formula & symmetry & case & functional & remark & E_f [eV/atom] & experiment \\
\hline
rhombohedral ordered In0.5Ga0.5AlO3 & R3 & - & MACE-MPA-0+D3(BJ) (machine-learned potential) & - & -2.55 & - \\
trigonal ZnPb2WO5 & P3m1 & - & revTPSS & doubtful: it includes the strain energy of another functional's geometry & -0.97 & - \\
monoclinic ordered PbS0.25Se0.5Te0.25 & Pm & - & AM05 & doubtful: it includes the strain energy of another functional's geometry & -0.38 & - \\
trigonal YSc2N3 & P-3m1 & - & MS2 & doubtful: it includes the strain energy of another functional's geometry & -1.95 & - \\
orthorhombic SrZnOTe & Cmcm & - & SevenNet-l3i5 (machine-learned potential) & - & -1.48 & - \\
orthorhombic ordered Ge0.5Sn0.5O & Cmc21 & - & rVV10 & - & -1.26 & - \\
rhombohedral ScV & R-3m & - & r2SCAN meta-GGA & doubtful: it includes the strain energy of another functional's geometry & 0.46 & - \\
monoclinic Co2GeWO7 & Cm & - & DFT (PBEsol) & - & -1.40 & - \\
hexagonal HfTaN2 & P-6m2 & - & DFT-LDA & doubtful: it includes the strain energy of another functional's geometry & -1.79 & - \\
tetragonal BaPbTi2O6 & P4mm & - & DFT (PBEsol) & doubtful: it includes the strain energy of another functional's geometry & -2.75 & - \\
rhombohedral Ti2Ni2InP & R3m & - & r2SCAN meta-GGA & - & -0.62 & - \\
rock-salt ScS & Fm-3m & - & r2SCAN meta-GGA & - & -2.11 & formation enthalpy -413 kJ/mol (NaCl type, 298 K) \\
rhombohedral ZrWN2 & R-3m & - & DFT (PBE) & - & -0.79 & - \\
cubic Co22B6Sb & Fm-3m & - & DFT (PBE) & - & -0.10 & - \\
orthorhombic ordered Sn0.5Ge0.25Si0.25O2 & Cmm2 & - & DFT (PBE) & doubtful: it includes the strain energy of another functional's geometry & -1.69 & - \\
trigonal Ge2V2Te5 & P-3m1 & P-3m1 order with 43% unlike pairs & rVV10 & - & -0.10 & - \\
rhombohedral ordered Na0.5Li0.5TaO3 & R3 & - & MACE-MPA-0 (machine-learned potential) & - & -2.81 & - \\
BaGeAs2 & P3m1 & - & DFT (PBE) & doubtful: it includes the strain energy of another functional's geometry & -0.13 & - \\
ilmenite CoSnO3 & - & - & PBE+U & - & -1.75 & - \\
orthorhombic RbAu2Br3 & Cmcm & - & PET-OMAD-S (machine-learned potential) & - & -0.60 & - \\
rhombohedral ordered PbGe0.75Sn0.25 & R3m & - & DFT (PBE) & - & 0.23 & - \\
hexagonal TiMo3Te8 & P-6m2 & - & PET-OMat-S (machine-learned potential) & doubtful: it includes the strain energy of another functional's geometry & -0.34 & - \\
rhombohedral Cd4Rh2HgSi & R3m & - & DFT (PBEsol) & doubtful: it includes the strain energy of another functional's geometry & -0.04 & - \\
orthorhombic TaVO4 & Pmmm & - & DFT (PBEsol) & - & -2.60 & - \\
hexagonal Ho2FeSi3 & P63/mmc & - & DFT (PBE) & - & -0.68 & - \\
monoclinic La2LuScO6 & Pm & - & DFT (PBE) & doubtful: it includes the strain energy of another functional's geometry & -3.48 & - \\
rhombohedral TiTaC2 & R-3m & - & PET-OMat-S (machine-learned potential) & - & -0.79 & - \\
Gd3AlC & Pm-3m & - & DFT (PBE) & - & -0.37 & - \\
tetragonal ScNbO4 & P-4m2 & - & r2SCAN meta-GGA & - & -3.27 & - \\
GeBi2S4 & R-3m & - & DFT-LDA & doubtful: it relaxed to a cell whose proportions differ from the given one's by over 8% & -0.14 & - \\
monoclinic Bi2FeAlO6 & C2/m & - & TPSS & doubtful: it includes the strain energy of another functional's geometry & -1.64 & - \\
WSbBr & P-6m2 & - & MACE-MPA-0 (machine-learned potential) & doubtful: it includes the strain energy of another functional's geometry & 0.29 & - \\